DFT results

(100) NiCu₂Si surface (space group I4̄m2, No. 119), t_film = 9.0 Å | DFT (r2SCAN) | density of states within about 0.2 eV of the Fermi level: 0.379 states/eV per atom
Hf₂CuIn (space group I4/mmm, No. 139) | DFT (PBEsol) | density of states within about 0.2 eV of the Fermi level: 0.678 states/eV per atom | shear modulus (Hill average): 59.22 GPa | Young's modulus (Hill average): 153.1 GPa | elastic constant C11: 181.4 GPa | elastic constant C12: 80.85 GPa | elastic constant C13: 102.8 GPa
(100) Ca₂Pd₃ surface (space group P4/mbm, No. 127), t_film = 10.5 Å | r²SCAN+SOC | density of states within about 0.2 eV of the Fermi level: 0.367 states/eV per atom
(112̄0) VW₃CN₃ surface (space group P3m1, No. 156), t_film = 7.1 Å | hybrid DFT (HSE06) | density of states within about 0.2 eV of the Fermi level: 0.251 states/eV per atom
(100) SrScP surface (space group P4/nmm, No. 129), t_film = 16.6 Å | DFT (PBEsol) | density of states within about 0.2 eV of the Fermi level: 0.839 states/eV per atom
Nb3MoRu (space group Cmcm), (010) surface, 16.1 Å film | hybrid DFT (HSE06) | density of states within about 0.2 eV of the Fermi level: 0.596 states/eV per atom
(001) ZrNbSn surface (space group I4/mmm, No. 139), t_film = 15.4 Å | DFT (PBEsol) | density of states within about 0.2 eV of the Fermi level: 0.725 states/eV per atom
(111) Pt₃O₄ surface (space group Pm3̄n, No. 223), t_film = 8.1 Å | SOGGA | density of states within about 0.2 eV of the Fermi level: 0.848 states/eV per atom